Computed values

Within r2SCAN+rVV10, a free-standing ZrO₂ slab (parent phase: monoclinic P21/c, orientation: (111), cation layers: 5) (with 1 × (3 O replaced by 2 N) on each face per 49 Å² cell) (remark: not checked against measurements; the k-mesh can miss a band edge) is found to have an electron affinity (from the bulk band edge, mean of both faces) of 2.45 eV.
a vacuum-separated Hf₀.₅Zr₀.₅O₂ (111) slab containing 5 cation planes and constructed from the nonpolar orthorhombic structure (space group Pbcn) (indexed on a 4.9 × 5.7 × 5.2 Å cell, Hf and Zr in alternate planes, with 4 H2O taken up on each face per 48 Å² cell) was studied in one-shot HSE06 on r2SCAN+rVV10 orbitals and geometries (remark: not checked against measurements; some molecules are loosely bound and turn easily; sensitive to the arrangement of H; the k-mesh can miss a band edge), where its electron affinity (from the bulk band edge, face with the higher vacuum level) equals 1.75 eV and its electron affinity (from the bulk band edge, face with the lower vacuum level) equals 1.00 eV.
Within one-shot HSE06 on r2SCAN+rVV10 orbitals and geometries, a vacuum-separated HfO₂ (100) slab containing 6 cation planes and constructed from the nonpolar orthorhombic structure (space group Pbcn) (indexed on a 4.9 × 5.7 × 5.2 Å cell, with 2 H2O taken up on each face per 30 Å² cell) (remark: not checked against measurements; sensitive to the arrangement of H; the k-mesh can miss a band edge) is found to have an electron affinity (from the bulk band edge, mean of both faces) of 1.70 eV.
Within one-shot HSE06 on r2SCAN+rVV10 orbitals and geometries, an unsupported 4-cation-layer slab model of the brookite TiO₂ (210) surface (indexed on a 9.2 × 5.4 × 5.1 Å cell, bare) (remark: not checked against measurements; one-shot gaps come out too wide in this compound; the k-mesh can miss a band edge) is found to have an electron affinity (mean of both faces) of 4.00 eV and a calculated band gap (counting any surface states) of 4.26 eV.